{"formula": "ordered In0.75Ga0.25Se", "sg": "No. 97", "case": "in the unit cell of In3GaTe4", "xc": "DFT-PBEsol", "mean distance to the nearest neighbour [Å]": 2.862, "mean distance from the Se site to its 2 nearest neighbours [Å]": 2.648}
{"formula": "beta-Zn2V2O7", "sg": "C2/m", "case": "-3.6% uniaxial strain along [100], other dimensions held", "xc": "DFT (r2SCAN)", "mean distance to the nearest neighbour [Å]": 1.762, "shortest distance from V to its first shell of neighbours [Å]": 1.698, "longest distance from V to its first shell of neighbours [Å]": 1.756}
{"formula": "ordered In0.5Ga0.5Se", "case": "ultrathin sheet, in the unit cell of InGaS2", "xc": "DFT-PBEsol", "mean distance to the nearest neighbour [Å]": 2.514, "height between the outermost atoms [Å]": 5.252, "mean distance from the Se site to its 3 nearest neighbours [Å]": 2.514}
{"formula": "zinc thiogallate", "sg": "No. 111", "xc": "DFT-PBEsol", "remark": "doubtful", "mean distance to the nearest neighbour [Å]": 2.294, "shortest distance from Ga to another atom [Å]": 2.290}